{"formula": "I4SiSr4", "sg": "C2/m, No. 12", "case": "start: r²SCAN", "xc": "derived from G0W0 from r2SCAN", "calculated absolute difference between the G0W0 band gap and 1.7 eV [eV]": 0.26}
{"formula": "LiZnN", "sg": "P63mc", "case": "start: r²SCAN", "xc": "derived from G0W0 from r2SCAN", "calculated absolute difference between the G0W0 band gap and 1.7 eV [eV]": 0.29}
{"formula": "defect chalcopyrite cadmium indium telluride", "sg": "I-4, No. 82", "case": "start: r²SCAN", "xc": "derived from G0W0 from r2SCAN", "calculated absolute difference between the G0W0 band gap and 1.7 eV [eV]": 0.17}
{"formula": "CdZnSe2", "sg": "R3m", "case": "start: r²SCAN", "xc": "derived from G0W0 from r2SCAN", "calculated absolute difference between the G0W0 band gap and 1.7 eV [eV]": 0.31}
{"formula": "I2Nb2SSe", "sg": "Imm2, No. 44", "xc": "derived from G0W0 from r2SCAN", "calculated absolute difference between the G0W0 band gap and 1.7 eV [eV]": 0.82}